DFT results

Cr$_{4}$InCuS$_{8}$ (F$\bar{4}$3m); DFT-r2SCAN; vib. free energy (50 K) 45 meV atom⁻¹; vib. free energy (100 K) 43 meV atom⁻¹; vib. free energy (200 K) 31 meV atom⁻¹; vib. free energy (298 K) 9 meV atom⁻¹; vib. free energy (600 K) -97 meV atom⁻¹; vib. free energy (1000 K) -297 meV atom⁻¹
BaPtAsO6 (P312); DFT-r2SCAN; vib. free energy (50 K) 67 meV atom⁻¹; vib. free energy (100 K) 65 meV atom⁻¹; vib. free energy (200 K) 55 meV atom⁻¹; vib. free energy (298 K) 37 meV atom⁻¹; vib. free energy (600 K) -52 meV atom⁻¹; vib. free energy (1000 K) -226 meV atom⁻¹
Sr$_{3}$SbBO$_{3}$ (P6$_{3}$/mmc); DFT-r2SCAN; vib. free energy (50 K) 62 meV atom⁻¹; vib. free energy (100 K) 59 meV atom⁻¹; vib. free energy (200 K) 43 meV atom⁻¹; vib. free energy (298 K) 19 meV atom⁻¹; vib. free energy (600 K) -92 meV atom⁻¹; vib. free energy (1000 K) -295 meV atom⁻¹
Ba3CoSn2O9 (P-3m1); r2SCAN+U; vib. free energy (50 K) 52 meV atom⁻¹; vib. free energy (100 K) 50 meV atom⁻¹; vib. free energy (200 K) 38 meV atom⁻¹; vib. free energy (298 K) 17 meV atom⁻¹; vib. free energy (600 K) -86 meV atom⁻¹; vib. free energy (1000 K) -280 meV atom⁻¹
Ba$_{3}$P$_{14}$ (P2$_{1}$/c); DFT-r2SCAN; vib. free energy (50 K) 43 meV atom⁻¹; vib. free energy (100 K) 39 meV atom⁻¹; vib. free energy (200 K) 22 meV atom⁻¹; vib. free energy (298 K) -5 meV atom⁻¹; vib. free energy (600 K) -127 meV atom⁻¹; vib. free energy (1000 K) -347 meV atom⁻¹
Rb2Cr2O7 (C2/c); DFT-r2SCAN; vib. free energy (50 K) 67 meV atom⁻¹; vib. free energy (100 K) 63 meV atom⁻¹; vib. free energy (200 K) 46 meV atom⁻¹; vib. free energy (298 K) 21 meV atom⁻¹; vib. free energy (600 K) -91 meV atom⁻¹; vib. free energy (1000 K) -293 meV atom⁻¹
Zn$_{3}$Ti$_{3}$N (Fd$\bar{3}$m); DFT-r2SCAN; vib. free energy (50 K) 45 meV atom⁻¹; vib. free energy (100 K) 43 meV atom⁻¹; vib. free energy (200 K) 31 meV atom⁻¹; vib. free energy (298 K) 9 meV atom⁻¹; vib. free energy (600 K) -99 meV atom⁻¹; vib. free energy (1000 K) -300 meV atom⁻¹
In$_{2}$ZnCu$_{2}$S$_{5}$ (Cm); DFT-r2SCAN; vib. free energy (50 K) 35 meV atom⁻¹; vib. free energy (100 K) 31 meV atom⁻¹; vib. free energy (200 K) 12 meV atom⁻¹; vib. free energy (298 K) -17 meV atom⁻¹; vib. free energy (600 K) -147 meV atom⁻¹; vib. free energy (1000 K) -380 meV atom⁻¹